Simulation summary

Formula	Case	Theory	Remark	Result
β-Si3N4	Mg-O pair (Mg_Si–O_i), charge -2, atom: N with 1 O at 1.51 Å, 2 Si at 1.71 Å and 1 Mg at 2.02 Å, 1.5 Å from the defect	HSE06 ΔSCF on r2SCAN geometries	such values missed their lab check	N 1s XPS chemical shift vs. the equivalent site in the defect-free crystal 0.04 eV; N 1s core-level binding energy shift relative to the average over N sites in the perfect crystal 0.14 eV
amorphous In-Ga-Zn-O (In:Ga:Zn = 4:1:1)	O atom (bonded to 1 In and 2 Ga; 3.27 Å from the defect) at an O vacancy (charge 0; the missing O was bonded to 1 In, 1 Ga and 2 Zn; nearest metals Ga at 1.6 Å, In at 1.7 Å, Zn at 2.4 Å, Zn at 2.5 Å and Zn at 3.5 Å)	HSE06 on r2SCAN geometries	such values missed their lab check; a learned potential made the glass	electric quadrupole coupling constant C_Q of the O-17 nucleus 5.37 MHz